Calculated properties

r2SCAN+rVV10 gives Pb2SnI6 (lead tin iodide) (P-3m1) ((0001)-plane biaxial strain: +3%) (remark: without LO-TO splitting) a top optical phonon of 134 cm⁻¹.
rigid-ion Morse (force field) predicts that SnGeSi2O8 (Imm2) ((001)-plane biaxial strain: +1%) has a volume of 9.7 Å³ per atom.